DFT results

Q: What does r2SCAN+rVV10//rev-vdW-DF2 give for AlH2(N(CH3)3) adsorbed on Al-terminated γ-TiAl(110) (remark: the same calculation in rev-vdW-DF2 missed its lab check; the slab's lower magnetic state isn't used)?
A: The formation energy ΔE_f with respect to solid aluminum and gaseous CH4, NH3 and H2 is 1.10 eV.